compound & case & method & remark & result \\
\hline
Si dangling bond with threefold C back-bonding near the nitrided SiO₂/4H-SiC interfaces on the polar c-plane faces & 0.7 Å into the 4H-SiC from interface 1, the Si face, (0001), of 4H-SiC against nitrided SiO2, total charge 0, reaction: Si• + H2 → Si-H + H & RPBE & one path at one site in one model; a doubtful saddle; no saddle lies above both ends; the same calculation in HSE06 missed its lab check & energy barrier from the initial state to the transition state 0.73 eV \\
O dangling bond (backed by one Si) near the interface of SiO2 on Si(001) & 3.8 Å into the amorphous SiO2 from interface 1, total charge 0, reaction: O-H → bare O + H on a nearby anion & hybrid DFT (HSE06) & one path at one site in one model; a route with other bond changes is lower; not checked against measurements & energy barrier from the initial state to the transition state 2.60 eV; activation energy for the reverse reaction, Ea,r 0.25 eV \\